Within PBE, Na8InHg3Pb4 (P-6m2) is found to have a density of states within about 0.4 eV of the Fermi energy of 0.299 states/eV per atom. FePtCo (P3m1) was studied in PBE, where its E_f equals -0.01 eV per atom. Within rSCAN, MgZn2O3 (P63mc) (remark: doubtful: it includes the strain energy of another functional's geometry) is found to have an E_f of -2.09 eV per atom. YAgO2 (P63/mmc) was studied in r²SCAN, where its static ε_r equals 9.9.